Task: estimate the DFT (PBE) result for GeMgN2 [R3m, rhombohedral].
Answer: a-axis length 3.234 Å, cell parameter along the c axis 16.30 Å, D_calc 4.215 g/cm^3 and mean distance to the closest neighbouring atom 1.892 Å
As measured, GeMgN2 (Pna21) has a density of 4.41 g/cm³ (X-ray density, X-ray powder diffraction).